DFT results

* MgPd2Ag3 (space group P6/mmm, hexagonal): HSE minimum optical phonon frequency ω_min at the Γ point (imaginary modes negative) -62.71 cm^-1
* KNO3-III, under biaxial strain of +1% in the (10-10) plane, other dimensions fixed: r2SCAN+D3(BJ) (remark: doubtful) hole conductivity effective mass (directional harmonic mean) 3.462 m0
* GeBi2STe3 (space group R3m): DFT-LDA (remark: doubtful: it includes the strain energy of another functional's geometry) enthalpy of formation -0.22 eV atom⁻¹
* ordered Rb1.5K0.5Te (space group P-4m2, tetragonal): PBEsol+D3 average electron effective mass 0.28 m0
* AgLiMgO2 (space group C2/m, monoclinic): HSE calculated energy band gap 1.86 eV
* GeSi6C (space group P3m1): PET-MAD-S 1.6 (machine-learned potential) minimum optical phonon frequency ω_min at the Γ point (imaginary modes negative) 83.07 cm^-1
* Si3C (space group C2/m, monoclinic), (001) in-plane biaxial strain of +0.75%: r²SCAN average volume per atom 15.1 Å3/atom
* CdAsP (space group I2_12_12_1, orthorhombic): PET-OMAD-S (machine-learned potential) Hill shear modulus 22.36 GPa, modulus of elasticity (Hill average) 57.55 GPa, Poisson's ratio from the Hill-averaged bulk and shear moduli 0.287, longitudinal sound velocity vl (polycrystalline) 3.788 km s⁻¹, polycrystalline shear wave velocity 2.071 km s⁻¹, Debye temperature from elastic constants 241.2 K
* Mn3Pt2 (space group P4/mmm, tetragonal): PET-OMat-S (machine-learned potential) (remark: not the ground state) minimum optical phonon frequency ω_min at the Γ point (imaginary modes negative) 43.05 cm^-1
* TiNbWAl (space group I4/mmm, tetragonal): SCAN (remark: doubtful: it includes the strain energy of another functional's geometry) excess enthalpy over a mechanical mixture of P4/mmm Ti2WAl and P4/mmm Nb2WAl -25.36 meV per atom
* CaMn3O6 (space group R3, rhombohedral): GGA-PBEsol enthalpy of formation -2.02 eV atom⁻¹
* RbSi (space group P3m1, trigonal): r2SCAN+D4 (remark: doubtful) Fermi velocity averaged over the Fermi surface 3.275 10⁵ m/s
* HfIn3N4 (space group Pm-3m, cubic), (110) in-plane biaxial strain of +0.8%: TPSS average volume per atom 13.0 Å3/atom
* SnSiO4 (space group Cmmm), at 5 GPa: GGA-PBEsol average volume per atom 9.8 Å3/atom
* AgCuAl2Se4 (space group I-42m, tetragonal): r2SCAN+D3(BJ)-ATM calculated energy band gap 1.15 eV
* AuIn3Sb2Te2 (space group P-4m2, tetragonal): optB88-vdW incompressibility 39 GPa
* Rh2Au3 (space group I4/mmm, tetragonal): DFT-LDA magnetic moment per atom 0.09 μB per atom
* rock-salt SnTe, (111) in-plane biaxial strain of -1%: GGA-PBEsol strain energy Es 1.509 meV per atom, average in-plane normal stress (+ tensile, − compressive) -0.710 GPa
* InAu2Sb (space group Pmmm, orthorhombic): OFR2 average volume per atom 22.5 Å3/atom
* IrCu3Al2 (space group Cmmm): DFT-LDA average volume per atom 12.5 Å3/atom
* BaSb (space group P-6m2, hexagonal): B3LYP calculated lowest direct bandgap 1.978 eV
* GePTe3 (space group R-3, rhombohedral): HSE06+D3(BJ) average volume per atom 27.0 Å3/atom
* PdNiSi4 (space group R-3m, rhombohedral): PET-OMat-S (machine-learned potential) (remark: doubtful: it relaxed to a cell whose proportions differ from the given one's by over 8%) incompressibility 132 GPa
* Ge2Se (space group Cmcm, orthorhombic), at p = 2 GPa: r2SCAN+rVV10 lattice parameter a 4.018 Å, length of lattice vector b 18.74 Å, c 3.738 Å, ρ 5.292 g/cm^3, mean nearest-neighbour distance 2.390 Å, mean distance d_avg of the 4 nearest atoms from the Ge site 2.411 Å